B3LYP-D4/C-PCM with no outer waters predicts that [Ce(H2PO4)3(H2O)6](aq) (tricapped trigonal prismatic, doublet, ligand bound by 3 phosphoryl O, protonated at phosphoryl O ×6; ligand, in any protonation state: phosphate) has a shortest Ce–O bond length to the ligand's phosphoryl O atoms of 2.454 angstrom, a longest bond from Ce to a ligand phosphoryl O of 2.501 angstrom, a distance from Ce to the nearest coordinated water oxygen of 2.621 angstrom and a longest Ce–water bond distance of 2.757 angstrom.